1. amorphous InGaZnO4, O atom (bonded to 3 In; 3.09 Å from the defect) at interstitial H (charge +1; as a hydroxyl; nearest metals Ga at 2.5 Å, Zn at 2.6 Å, Zn at 2.7 Å, In at 2.7 Å and Zn at 3.1 Å): r2SCAN meta-GGA (remark: such values missed their lab check; a learned potential made the glass) ¹⁷O quadrupole coupling constant (C_Q) 4.44 MHz, η_Q 0.37
2. a-InGaZnO (In:Ga:Zn = 1:1:4), O atom (bonded to 2 In and 2 Zn; 3.09 Å from the defect) at an O vacancy (charge +2; the missing O was bonded to 1 In and 3 Zn; nearest metals In at 2.0 Å, Zn at 2.4 Å, Zn at 2.4 Å, Zn at 2.5 Å and Zn at 3.1 Å): LAK on r2SCAN geometries (remark: such values missed their lab check; a learned potential made the glass) ¹⁷O quadrupole coupling constant (C_Q) 2.10 MHz
3. a-InGaZnO (In:Ga:Zn = 3:1:2), O atom (bonded to 1 In, 1 Ga and 1 Zn; 3.41 Å from the defect) at interstitial H (charge -1; as a hydroxyl; nearest metals In at 2.7 Å, In at 2.8 Å, In at 2.8 Å, Ga at 2.9 Å and Zn at 3.3 Å): LAK on r2SCAN geometries (remark: such values missed their lab check; a learned potential made the glass; it may ionize in a larger cell; metals trap two of the electrons, and in HSE06 such forms are almost never as stable as charge +1) ¹⁷O quadrupole coupling constant (C_Q) 5.90 MHz
4. a-InGaZnO (In:Ga:Zn = 4:2:3), O atom (bonded to 1 In and 2 Zn; to 1 In and 3 Zn without the defect; 2.95 Å from the defect) at an O vacancy (charge 0; the missing O was bonded to 3 In and 1 Zn; nearest metals In at 1.9 Å, In at 2.2 Å, Zn at 2.3 Å, In at 2.3 Å and Zn at 3.2 Å): r2SCAN meta-GGA (remark: such values missed their lab check; a learned potential made the glass; it may ionize in a larger cell) ¹⁷O quadrupole coupling constant (C_Q) 4.21 MHz, η_Q 0.68